Relaxed structures from a DFT study of the reaction Ni(CH2CHCH2)(Cp)* → Ni(CH2CCH2)(Cp)* + H* on Ni-terminated δ-Ni2Si(100) (axes b < a < c) precovered with 5.7 CH3 per nm²

They can include metastable forms and reference structures, such as a clean host or a free molecule. Learned potentials proposed many of the starting structures, and made any amorphous part.

A slab (C6H18Ni48Si24), relaxed in rev-vdW-DF2 with the first 32 atoms held:
96
Lattice="10.2355 0 0 -0.551 10.2207 0 0 0 27.5" pbc="T T F"
Ni 0.311 1.679 6
Ni 7.85 4.234 6
Ni 5.154 6.789 6
Ni 2.457 9.344 6
Ni 4.737 0.949 6.646
Ni 2.041 3.504 6.646
Ni 9.58 6.059 6.646
Ni 6.883 8.614 6.646
Si 9.008 0.055 6.872
Si 6.311 2.61 6.872
Si 3.615 5.165 6.872
Si 0.918 7.72 6.872
Si 2.542 1.332 7.232
Si -0.155 3.887 7.232
Si 7.384 6.443 7.232
Si 4.687 8.998 7.232
Ni 8.507 2.226 7.459
Ni 5.81 4.782 7.459
Ni 3.114 7.337 7.459
Ni 0.417 9.892 7.459
Ni 6.777 0.401 8.104
Ni 4.081 2.956 8.104
Ni 1.384 5.511 8.104
Ni 8.923 8.067 8.104
Ni 0.762 2.154 8.508
Ni 8.3 4.709 8.508
Ni 5.604 7.264 8.508
Ni 2.907 9.819 8.508
Ni 9.268 0.329 9.154
Ni 6.571 2.884 9.154
Ni 3.874 5.439 9.154
Ni 1.178 7.994 9.154
Si 4.99 1.216 9.342
Si 2.291 3.763 9.339
Si 9.823 6.324 9.348
Si 7.136 8.878 9.347
Si 3.358 7.594 9.744
Si 8.736 2.469 9.795
Si 6.053 5.048 9.789
Si 0.666 10.144 9.79
Ni 0.08 4.135 9.946
Ni 2.778 1.581 9.968
Ni 7.619 6.691 9.996
Ni 4.936 9.261 9.955
Ni 4.528 3.407 10.512
Ni 1.811 5.96 10.528
Ni 9.34 8.527 10.543
Ni 7.204 0.854 10.578
Ni 0.372 1.758 10.98
Ni 7.931 4.293 10.989
Ni 5.125 6.865 11.043
Ni 2.531 9.325 11.034
Ni 4.694 0.91 11.585
Ni 1.997 3.51 11.604
Ni 9.578 6.03 11.61
Ni 6.865 8.568 11.584
Si 3.588 5.133 12.014
Si 0.881 7.695 11.997
Si 6.254 2.537 12.102
Si 8.393 10.202 12.113
Ni 5.816 4.76 12.206
Ni 0.405 9.903 12.208
Ni 8.495 2.201 12.255
Si 2.541 1.383 12.373
Si -0.124 3.924 12.387
Si 7.429 6.455 12.41
Ni 3.077 7.313 12.442
Si 4.669 8.962 12.361
Ni 4.094 2.994 12.824
Ni 6.758 0.382 12.918
Ni 1.465 5.591 12.946
Ni 8.974 8.08 12.938
C 1.929 0.606 14.058
H 8.657 2.408 14.11
C 9.441 3.229 14.078
H 5.928 4.896 14.078
C 6.661 5.757 14.059
H 0.572 10.034 14.082
C 2.486 6.763 14.349
C 5.113 9.394 14.273
H 2.801 0.147 14.543
H 6.141 6.59 14.55
H 0.062 2.828 14.636
H 8.994 4.069 14.627
H 5.869 10.197 14.604
H 1.538 1.427 14.674
H 7.503 5.425 14.682
H 1.733 5.976 14.709
H 5.494 8.469 14.725
H 3.434 6.475 14.824
H 2.113 7.705 14.777
H 4.174 9.691 14.758
C 8.955 7.936 14.884
H 9.25 6.925 15.204
H 7.948 8.161 15.27
H 9.669 8.663 15.306
